- Co$_3$PdNi$_2$(11$\bar{2}$0) surface (P$\bar{6}$m2), 3.8 Å thick layer: EAM (force field) E$_{surf}$ 2.05 J m⁻²
- LaYO$_3$(10$\bar{1}$1) surface (R$\bar{3}$), 9.8 Å thick layer: DFT-PBEsol E$_{surf}$ 1.27 J m⁻²
- Sr$_2$Ca$_2$SbBiO(100) surface (I4mm), 11.9 Å thick layer: HISS+SOC (remark: doubtful: it includes the strain energy of another functional's geometry) E$_{surf}$ 0.94 J m⁻²
- CaNiIn$_2$(001) surface (Cmcm), 15.0 Å thick layer: vdW-DF3-opt2 (remark: doubtful: it includes the strain energy of another functional's geometry) E$_{surf}$ 1.19 J m⁻²